Computed values

Q: What does ωB97X-D3(BJ) give for gaseous PdCl2(PMe3)⁺ (doublet, cation of: dichloro(trimethylphosphine)palladium)?
A: The shortest Pd-Cl distance (center to ligand) is 2.176 Å, the longest Pd-Cl distance (center to ligand) is 2.186 Å, the Pd-P distance is 2.234 Å, the Cl-Pd-Cl angle is 169 degrees, the smallest Cl-Pd-P angle is 89 degrees and the largest Cl-Pd-P angle is 96 degrees.